formula; symmetry; case; method; result
BaAuGaSn2; I4mm; -; DFT (r2SCAN); formation energy -0.59 eV per atom
Rb₂Cu₂HfS₄; C222; uniaxially strained by +3% along [001]; DFT (PBEsol); "energy relative to the unstrained cell 4.592 meV/atom; uniaxial stress, positive in tension 2.071 GPa"
Ca₂Al₃InO₈; Pm; -; hybrid DFT (HSE06); volume 11.2 Å³ per atom
FrScTe₂; P6₃/mmc; -; DFT (PBEsol); bulk modulus 32 GPa
Li5InF8; I-4m2; -; DFT (PBEsol); lowest optical phonon at the zone centre (negative if imaginary) 69.75 cm⁻¹
NbRuMo4; P3m1; -; HISS; density of states within about 0.2 eV of the Fermi level 0.547 states/eV per atom
Sn₃Si₅; R3m; at p = 8 GPa; HSEsol; calculated band gap 0.50 eV
TaRh₂B₄; Immm; -; DFT (r2SCAN); volume 9.5 Å³ per atom
MgCd₂HgTe₄; P4̄2m; -; DFT (r2SCAN); lowest optical phonon at the zone centre (negative if imaginary) 24.77 cm⁻¹
Ta₅V₃W₂Ru₂; I4mm; -; DFT (PBEsol); formation energy -0.18 eV per atom
Ti₂SbS; R3m; -; DFT (PBEsol); calculated band gap 0.00 eV
NbTa2MoB4; Amm2; -; PET-MAD-S 1.6 (machine-learned potential); formation energy -0.79 eV per atom